Computed values

crystal; space group; system; functional; remark; result
Ga4As3Sb; Cm; Bi substituting for Sb (site 2 of 2), 1 in 6; PBEsol; -; substitution energy 0.54 eV
Sc6Rh5Ge; Immm; (001) surface, 20.5 Å film; BEEF-vdW; -; work function 3.90 eV
Ba3MgO; Pm-3m; -; PBEsol; -; bulk modulus 29 GPa
AgCu2; I4/mmm; (101) surface plane, 10.6 Å slab; HSE06; -; work function 4.29 eV
Al5CoNi3Pt; P4mm; -; r2SCAN; -; "lattice constant a 2.855 Å; lattice constant c 14.95 Å"
CaGa4Pd2Ru; R-3m; neutral Ga_Pd, calculated in a cell of 32 atoms; rev-vdW-DF2; -; density of states within about 0.4 eV of the Fermi level 0.371 states/eV per atom
Ga3Rh4SnSr2; P-4m2; neutral Sn_Ga (5-fold site), 30-atom simulation cell, with respect to the elemental phases; PET-OMAD-S (machine-learned potential); -; defect formation energy 0.07 eV
BaCuO7P2; P-1; -; DD-r2SCANH; -; "theoretical widest gap near the Fermi level 6.138 eV; theoretical gap between filled and empty levels 6.138 eV; largest spin moment on one atom 0.844 μB"
LaSbTeY; R3m; neutral Vac_Y, 28-atom simulation cell, with respect to the elemental phases; PET-OMAD-S (machine-learned potential); -; defect formation energy 2.72 eV
Al3CoCuRh; C2; Ni_Rh, 1 of 4 replaced; HSE06; -; substitution energy 1.12 eV
SnTi2; I4/mmm; (001) surface plane, 18.0 Å slab; HSE06; -; theoretical band gap 0.00 eV
NiRuSc2; P4/mmm; -; BEEF-vdW; doubtful: it includes the strain energy of another functional's geometry; energy of formation -0.60 eV per atom